With r2SCAN ΔSCF on r2SCAN+rVV10 geometries, we obtain for a Si atom (in C3H9O3Si; bonded to 3 O, and to O of the surface) of the adsorbed product of the step O-H* + SiPh(OMe)3 → O-Si(OMe)3* + C6H6 on hydroxylated α-cristobalite SiO$_2$(101) (single silanols, 4.9 OH/nm²) (coverage 0.61 × 10¹⁴ cm⁻²) (remark: not checked against measurements; the product may have lower forms) a core-level Si 2p3/2 binding-energy shift (relative to Si bonded to 3 O and C in gaseous SiPh(OMe)3) of 1.36 eV, an initial-state part of the Si 2p3/2 shift (relative to Si bonded to 3 O and C in gaseous SiPh(OMe)3) of 1.62 eV and a final-state (screening) part of the Si 2p3/2 shift (relative to Si bonded to 3 O and C in gaseous SiPh(OMe)3) of -0.26 eV.